Computed values

Q: What does r2SCAN give for wurtzite CuH?
A: The density ρ is 6.78 g/cm3 and the energy relative to competing phases is 116 meV/atom.
Measurements on it find a density of 6.38 g/cm³ (wurtzite (B4)).

Task: estimate the r²SCAN+U result for LiMnMo$_{2}$O$_{8}$ (P-1).
Answer: mean atomic volume 13.1 A^3/atom

Q: What does r2SCAN give for KY$_{2}$CuTe$_{4}$ (Cmcm)?
A: The calculated electronic band gap is 0.81 eV.

Q: What does r2SCAN give for Li6Ni13Si6O32 (C2/m)?
A: The calculated electronic band gap is 0.00 eV.

Task: estimate the r2SCAN result for Li$_{3}$AlTeO$_{6}$ (C2).
Answer: density ρ 4.29 g/cm3, energy relative to competing phases 9 meV/atom and E$_{coh}$ per atom 4.67 eV per atom

Task: estimate the r2SCAN result for Rh$_{3}$P (Pnma).
Answer: formation enthalpy -0.49 eV per atom

Q: What does r²SCAN+U+rVV10 give for LiMnRuBr$_{6}$ (P-31c)?
A: The density ρ is 4.94 g/cm3 and the energy relative to competing phases is 75 meV/atom.

Q: What does HSE06 give for KAlO2 (Ima2)?
A: The formation enthalpy is -2.64 eV per atom.
Measurements on KAlO2 (Pbca) find a formation enthalpy of -1141 kJ/mol, or -2.956 eV/atom (298 K).